DFT-r2SCAN run on a-Ga-Zn-O (cation ratio Ga:Zn = 2:1), O atom (bonded to 3 Ga; 3.52 Å from the defect) at an O vacancy holding one H (charge -1; as H on metal; the missing O was bonded to 2 Ga and 1 Zn; nearest metals Ga at 1.3 Å, Ga at 2.0 Å, Zn at 2.1 Å, Ga at 3.1 Å and Ga at 3.3 Å) (remark: not checked against measurements; a learned potential made the glass; metals trap two of the electrons, and in HSE06 such forms are almost never as stable as charge +1; without the cell's charged background, about 0.2 eV higher per unit of positive charge; with the core hole its sign may differ) finished: initial-state contribution to the O 1s binding energy shift from the average over O atoms in the defect-free film = 0.96 eV, O 1s BE shift (initial state only, same atom, defective minus pristine) = 0.06 eV
rev-vdW-DF2//r²SCAN+rVV10 run on hydroxylated alpha-Al2O3 (0001) surface with 15.3 bridging OH groups per square nanometre, reaction O-AlMeCl* + H2O → O-AlCl(OH)* + CH4 (co-reactant's ligand exchange; following O-H* + AlMe2Cl → O-AlMeCl* + CH4; the grafted Al is bonded to one O and two OH of the surface), A = 1.37 nm² per surface cell (remark: r2SCAN+rVV10 missed its lab check on barriers) finished: forward reaction barrier from the adsorbed state = 0.68 eV, apparent barrier referenced to separated reactants = 0.05 eV, reverse barrier height with respect to the products in their adsorbed state = 2.03 eV
DFT-r2SCAN run on amorphous In-Ga-Zn oxide (In:Ga:Zn = 2:1:3), O atom (bonded to 2 In and 1 Ga at 1.89 to 2.07 Å), defect-free, quenched sample 2 (remark: such values missed their lab check; a learned potential made the glass) finished: ¹⁷O NMR quadrupolar coupling parameter C_Q = 4.53 MHz, electric field gradient asymmetry parameter = 0.67
r²SCAN + a Boltzmann size-effect model run on 2H Cu3Al martensite, top-surface normal (100), J ∥ [001], single crystal, p = 0, b > a setting (remark: not checked against measurements; its bulk resistivity comes from a calculation that missed its lab check) finished: 295 K resistivity of a 5 nm-thick film = 13.5 μΩ·cm, 295 K resistivity of a 10 nm-thick film = 9.72 μΩ·cm, 295 K resistivity of a 20 nm-thick film = 7.53 μΩ·cm
rev-vdW-DF2 run on one titanium atom incorporated substitutionally on the silicon sublattice of tetragonal MoSi2 at 2.3 Å below the Mo/Si-terminated (110) surface finished: signed vertical distance of Ti above the clean slab's top atoms = -2.18 Å, Ti off-centering distance = 0.09 Å, shortest Ti–Mo distance = 2.53 Å, shortest Ti–Si distance = 2.61 Å, Bader charge on Ti = 1.14 e, largest atomic displacement in the host lattice = 0.15 Å
one-shot HSE06 on r²SCAN+rVV10 orbitals and geometries run on free-standing (001) slab of tetragonal (P42/nmc) HfO2 with 2 cation layers, H2O adsorbed on both surfaces at 2 per 25 Å² each, indexed to lattice parameters 3.6, 3.6 and 5.2 Å (remark: the same calculation in r2SCAN+rVV10 missed its lab check; the film left that phase as it relaxed, and what it became depends on the search; the bare film was held to its symmetry) finished: integral adsorption energy per H2O, starting from the uncovered film (negative for exothermic uptake) = -1.028 eV
LAK on r²SCAN geometries run on a-In-Ga-O (cation ratio In:Ga = 1:5), O atom (bonded to 3 Ga; 3.10 Å from the defect) at interstitial H (charge +1; as a hydroxyl; nearest metals Ga at 2.4 Å, Ga at 2.5 Å, In at 2.7 Å, Ga at 2.8 Å and Ga at 3.0 Å) (remark: such values missed their lab check; a learned potential made the glass) finished: ¹⁷O NMR quadrupolar coupling parameter C_Q = 5.60 MHz
DFT-r2SCAN run on regular Si-O bond near the interface of HfO2/SiO2 on Si0.75Ge0.25(001) strained to Si, 0.5 Å into the amorphous SiO2 from interface 1, the upper (001) face of Si0.75Ge0.25 against SiO2, total charge 0, reaction: Si-O + H2O → Si-OH + H-O (remark: one path at one site in one model; not checked against measurements) finished: forward barrier height = 2.70 eV
PBEsol ΔSCF on r²SCAN geometries run on monoclinic ZrO2 [P21/c], Pb on Zr's site, charge -2, atom: Pb with 7 O at 2.26 to 2.56 Å, part of the defect (remark: such values missed their lab check, which had only other elements; the frozen core may make Pb's shifts too large) finished: Pb 4f core-level shift with respect to Pb_Zr in the 0 charge state = -1.50 eV
B3LYP-D4/C-PCM run on second intermediate in the aqueous cleavage of the Si-Si bond of Si(OH)3-SiH3 (a cluster model of silicon) by OH⁻, 6 further explicit waters, etchant at 1 mol/L, associative path; at this point: with the bond broken and a new group on the center finished: interatomic distance r(Si-Si) for the bond to the departing group = 4.438 Å
rev-vdW-DF2//r²SCAN+rVV10 run on monolayer MoS2, with one top S in 16 missing, etch step Cl2(g) → Cl (held as an anion, near the surface but with no covalent bond to it) + Cl (on 3 Mo) (Cl2 breaking its Cl-Cl bond), simulation cell of 1.40 nm² (remark: not checked against measurements) finished: product energy minus the sum of the isolated reactant energies = -2.42 eV
scalar-relativistic CCSD(T) run on neutral Be atom interacting with a neutral Tl atom in vacuum, lowest electronic state found, relative to the separated-atom limit (remark: not checked against measurements) finished: interaction energy ΔE_int at 0.3 Å = 2128.2 eV, interaction energy ΔE_int at 0.35 Å = 1458.1 eV, interaction energy ΔE_int at 0.4 Å = 1025.8 eV, interaction energy ΔE_int at 0.45 Å = 742.2 eV, interaction energy ΔE_int at 0.5 Å = 551.8 eV, interaction energy ΔE_int at 0.6 Å = 325.5 eV
optB88-vdW//rev-vdW-DF2 run on the reaction CH3CH(CH3)OH* → CH3CH(CH2)OH* + H* on Mo(110) (remark: not checked against measurements) finished: ΔE_r (each adsorbed species calculated separately) = -0.44 eV
r²SCAN+rVV10 on rescaled rev-vdW-DF2 geometries run on substitutional Cl at a site 1.9 Å below the Pd(100) surface (remark: the same calculation in rev-vdW-DF2 missed its lab check on pure metals; metastable, as the impurity lies over 1 eV lower away from the site) finished: E_sub (Cl from HCl(g) − ½H2(g), Pd to Pd(s)) = 2.14 eV, segregation energy E_seg with respect to the same type of site at a depth of 3.9 Å (negative if this site is favoured) = 0.09 eV
HSE06 ΔSCF on r²SCAN+rVV10 geometries run on amorphous SiO2 surface with Si-CH3 species at an areal density of 4.1 nm⁻², C atom (in C6H10; bonded to 2 C, and to Si of the surface) of reacted 3-hexyne (turned into C7H13 (with CH3 from the slab, on Si)), adsorbate coverage of 0.69 per nm² (remark: its lab check passed, but had no case like this; one small patch, and a learned potential made the glass; other products may be lower) finished: C 1s core-level binding energy (CLBE, from the surface's pre-adsorption vacuum level, aligned to one measured peak) = 288.65 eV
B3LYP-D4/C-PCM with no outer waters run on [Co(C2H7O7P2)(H2O)4]+ in water, octahedral, quartet, ligand bound by 2 phosphoryl O, protonated at alcohol O and phosphoryl O ×3; ligand, in any protonation state: 1-hydroxyethane-1,1-diphosphonate finished: shortest bond length from Co to the ligand's phosphoryl O = 2.077 Å, longest bond length from Co to the ligand's phosphoryl O = 2.133 Å, shortest Co–O_w bond distance = 2.107 Å, Co–H2O bond length (max) = 2.211 Å
r²SCAN+rVV10 run on orthorhombic antipolar HfO2 (space group No. 61, Pbca) containing strontium on 3.12% of its cation sites and charge-balancing oxygen vacancies on 1.56% of its O sites, film constrained in plane to the (111) net of the polar phase, biaxially strained by +3%, own lowest-energy orientation, alloy modeled by one Hf31SrO63 SQS finished: average Bader charge of Sr = 1.61 e, average Bader charge of Hf = 2.73 e, average Bader charge of O = -1.37 e
HSE06 on r²SCAN geometries run on a-In-Ga-O (cation ratio In:Ga = 1:1), In atom (bonded to 5 O; 2.32 Å from the defect) at an O vacancy (charge +2; the missing O was bonded to 3 In; nearest metals In at 1.9 Å, In at 2.3 Å, In at 2.4 Å, In at 3.1 Å and Ga at 3.2 Å) (remark: such values missed their lab check, which had only other elements; a learned potential made the glass) finished: ¹¹⁵In C_Q = 185 MHz
ωB97M-V//ωB97X-D3(BJ) run on gaseous Si(NCO)2, name: bis(isocyanato)silicon finished: Si 3s weight in the hole orbital created by vertical ionization = 37 %, Si 3p weight in the hole orbital created by vertical ionization = 24 %, N 2p weight in the hole orbital created by vertical ionization = 22 %, O 2p weight in the hole orbital created by vertical ionization = 10 %, root-mean-square orbital radius r_rms of the electron removed by vertical ionization = 2.0 Å
RPBE on rescaled r²SCAN geometries run on NbAl3 [I4/mmm], O trapped at a vacancy of Nb, O next to 4 Al, including the vacancy's formation, O taken from H2O with release of H2, removed Nb referred to the pure element (remark: not checked against measurements) finished: solution energy E_sol excluding zero-point energy = 1.80 eV, zero-point-corrected dissolution energy (zero-point term from r²SCAN) = 1.57 eV
r²SCAN+rVV10//rev-vdW-DF2 run on CCHC(C)CHCHCC_ads on ruthenium (0001) (remark: the same calculation in rev-vdW-DF2 missed its lab check) finished: formation energy w.r.t. CH4(g) + H2(g) = 9.13 eV
r²SCAN+rVV10 run on Si(100)-(2×1), with one Cl on each dimer atom, etch step Cl2(g) → Cl (held as an anion, near the surface but with no covalent bond to it) + Cl (on the site's own Si and its neighbour Si), with the surface's Si-Si (the named bond) parted (the first reaction of Cl2 near the Si-Si dimer bond of (*Ge)(*Si)(*SiCl)SiCl; Ge in place of one of the site's Si neighbours), 1.18 nm² cell finished: Cl-Cl interatomic distance at the saddle point, a bond the reaction breaks = 2.11 Å, lower limit of the imaginary vibrational frequency at the transition state = 87 cm⁻¹
r²SCAN-D4//ωB97X-D3(BJ) run on gas-phase dissociative ionization e⁻ + InMe3(NH3) → InMe3 + NH3⁺ + 2 e⁻ (remark: not checked against measurements) finished: thermochemical reaction threshold ΔE(0 K) = 10.58 eV
ωB97X-D3(BJ) run on gaseous CFCl2Br⁺, doublet, in loosely held pieces, cation of: bromodichlorofluoromethane finished: Hirshfeld spin population per Cl atom = 0.00, Hirshfeld spin population ρ_spin(Br) = 1.00